With vdW-DF2, we obtain for HfCp(NMe2)3 adsorbed on bare RuO2(110) (molecular adsorbate, areal density 0.85 nm⁻²) (remark: the same calculation in r2SCAN+rVV10 missed its lab check; at best metastable, as a reacted form is lower in r2SCAN+rVV10) an adsorbate binding energy E_b (more negative = stronger binding) of -1.67 eV.